Simulation summary

At the RPBE//r2SCAN+rVV10 level, a neutral Cd atom on Ga's site in clean (111)B surface of GaAs with 2×2 reconstruction (1.66 nm² cell) (remark: r2SCAN+rVV10 missed its lab check) shows a total-energy difference E$_{2nd}$ layer − E$_{6th}$ layer of -0.15 eV and a ΔE(6→4), negative when favorable of -0.10 eV.